First-principles data

Compound  Case  Functional  Remark  ⁶⁷Zn NQCC (C_Q) [MHz]
amorphous GaZnO_x (Ga/Zn = 1/1)  Zn atom (bonded to 4 O at 1.91 to 2.09 Å), defect-free, melt-quenched sample 3  LAK on r2SCAN geometries  such values missed their lab check; a learned potential made the glass; the sign means little, as η is near 1  23.4